Computed values

HSE06 on r2SCAN geometries predicts that an O atom (bonded to 2 In, 1 Ga and 1 Zn; 2.86 Å from the defect) at an O vacancy holding two H (charge 0; as two H on metals; the missing O was bonded to 1 In and 2 Ga; nearest metals Ga at 2.0 Å, Ga at 2.2 Å, In at 2.7 Å, In at 3.4 Å and In at 3.6 Å) in amorphous phase of In-Ga-Zn-O with 3:1:1 cation stoichiometry (remark: such values missed their lab check; a learned potential made the glass) has a ¹⁷O quadrupolar coupling constant C_Q of -2.37 MHz.
LAK on r2SCAN geometries predicts that an O atom (bonded to 3 In and 1 Ga; 3.13 Å from the defect) at an O vacancy holding one H (charge +1; as H on metal; the missing O was bonded to 1 In and 2 Ga; nearest metals Ga at 1.9 Å, Ga at 2.5 Å, In at 2.6 Å, In at 2.9 Å and Ga at 3.6 Å) in a-InGaO (In:Ga = 2:1) (remark: such values missed their lab check; a learned potential made the glass) has a ¹⁷O quadrupolar coupling constant C_Q of -1.73 MHz.
r2SCAN with semicore states gives an O atom (bonded to 3 Ga at 1.84 to 1.93 Å) in amorphous phase of In-Ga-Zn-O with 1:4:1 cation stoichiometry (defect-free, melt-quenched sample 8) (remark: such values missed their lab check; a learned potential made the glass) a ¹⁷O quadrupolar coupling constant C_Q of 5.80 MHz.
r2SCAN with semicore states predicts that an O atom (bonded to 1 In and 2 Ga at 1.84 to 2.19 Å) in amorphous phase of In-Ga-Zn-O with 3:2:1 cation stoichiometry (defect-free, melt-quenched sample 6) (remark: such values missed their lab check; a learned potential made the glass) has a ¹⁷O quadrupolar coupling constant C_Q of 5.22 MHz.
DFT (r2SCAN) predicts that an O atom (neighbours In at 2.22 Å (which has 6 O), In at 2.22 Å (5 O), In at 2.25 Å (6 O), In at 2.29 Å (5 O); 2.43 Å from the defect) at an O vacancy (charge +2; the missing O was bonded to 3 In; nearest metals In at 2.3 Å, In at 2.4 Å, In at 2.4 Å, In at 3.2 Å and In at 3.5 Å) in a-InZnO (In:Zn = 5:1) (remark: such values missed their lab check; a learned potential made the glass) has a ¹⁷O quadrupolar coupling constant C_Q of -2.71 MHz and a quadrupolar asymmetry parameter ηQ of 0.64.
LAK on r2SCAN geometries gives an O atom (bonded to 3 Ga; 2.68 Å from the defect) at an O vacancy holding one H (charge -1; as H on metal; the missing O was bonded to 3 Ga; nearest metals Ga at 1.6 Å, Ga at 1.7 Å, Ga at 2.2 Å, Ga at 3.2 Å and Ga at 3.3 Å) in a-GaZnO (Ga:Zn = 5:1) (remark: such values missed their lab check; a learned potential made the glass; metals trap two of the electrons) a ¹⁷O quadrupolar coupling constant C_Q of 5.75 MHz.
LAK on r2SCAN geometries gives an O atom (bonded to 2 Ga and 2 Zn; 3.50 Å from the defect) at interstitial H (charge +1; as a hydroxyl; nearest metals Zn at 2.2 Å, Zn at 2.4 Å, In at 2.6 Å, Zn at 2.6 Å and Ga at 2.9 Å) in amorphous phase of In-Ga-Zn-O with 1:3:2 cation stoichiometry (remark: such values missed their lab check; a learned potential made the glass) a ¹⁷O quadrupolar coupling constant C_Q of -2.03 MHz.
DFT (r2SCAN) predicts that an O atom (bonded to 2 In and 2 Ga; to 2 In and 1 Ga without the defect; 2.70 Å from the defect) at interstitial H (charge -1; as a hydroxyl; nearest metals Ga at 2.4 Å, Ga at 2.6 Å, In at 2.7 Å, Ga at 2.9 Å and In at 2.9 Å) in a-InGaO (In:Ga = 1:2) (remark: such values missed their lab check; a learned potential made the glass; metals trap two of the electrons, and in HSE06 such forms are almost never as stable as charge +1; includes a lasting rearrangement of the glass) has a ¹⁷O quadrupolar coupling constant C_Q of -4.30 MHz and a quadrupolar asymmetry parameter ηQ of 0.78.